Computed values

Within DFT-r2SCAN, tetragonal CeNi<sub>2</sub>Sb<sub>2</sub> in P4/nmm is found to have a largest on-site spin moment (sphere-integrated) of 0.99 Bohr magnetons.
Within r2SCAN+rVV10 shifted to the HSE06 gap, triclinic C<sub>6</sub>H<sub>7</sub>Cl<sub>2</sub>N in P-1 is found to have an E<sub>onset</sub> (direct absorption, α = 1/μm) of 3.78 eV, a theoretical blueshift of the absorption onset from the bandgap of 0.01 eV, an E<sub>onset</sub> (direct absorption, α = 10/μm) of 5.05 eV, an absorption coefficient at 589 nm from direct transitions of 0.00 per μm and an ideal solar cell efficiency for a 0.5 μm thick absorber with direct absorption only of 0.3 %.
triclinic Na<sub>2</sub>HgIn<sub>2</sub>I<sub>6</sub> in P-1 was studied in r2SCAN+rVV10, where its per-atom electron population of the occupied Hg(5d) states equals 9.9, its occupied Hg 5d band center relative to the valence band maximum equals -6.23 eV, its per-atom electron population of the occupied In(5s) states equals 1.4, its occupied In 5s band center relative to the valence band maximum equals -4.55 eV, its per-atom electron population of the occupied In(5p) states equals 1.7 and its per-atom electron population of the occupied I(5p) states equals 5.4.
Within DFT-r2SCAN, hexagonal Cu<sub>6</sub>AlSn in P-6m2 is found to have a N(E<sub>F</sub>) with SOC of 0.29 per eV per atom.